First-principles data

When C14H19NO2 in P21 is calculated with r2SCAN+rVV10, the average QTAIM atomic volume of C is 8.1 Å³, the average QTAIM atomic volume of H is 6.4 Å³, the average QTAIM atomic volume of O is 17.8 Å³ and the average QTAIM atomic volume of N is 10.4 Å³.
We ran r2SCAN on AuS in C2/c and found that its mean atoms-in-molecules (AIM) charge on Au is 0.32 e and its mean atoms-in-molecules (AIM) charge on S is -0.32 e.
When NaBaSb in P$\bar{6}$2m is calculated with r2SCAN+rVV10 shifted to the HSE06 gap, the calculated absorption onset energy minus bandgap is 0.09 eV, the E$_{onset}$ (direct absorption, α = 10/μm) is 2.15 eV, the α$_{direct}$ at λ = 589 nm is 8.7 per μm and the ideal PCE at 0.5 μm absorber thickness (direct transitions only) is 29.8 %.
We ran r2SCAN+U on Ac$_2$CoFeO$_6$ in P4/mmm and found that its CBM effective mass is 1.30 m_e.